{"formula": "H2La2Pb", "sg": "I4/mmm, No. 139", "xc": "r²SCAN", "shear modulus [GPa]": 27, "Young's modulus [GPa]": 69}
{"formula": "Cu11V6O26", "sg": "P-1", "xc": "r2SCAN+U", "shear modulus [GPa]": 44, "Young's modulus [GPa]": 113}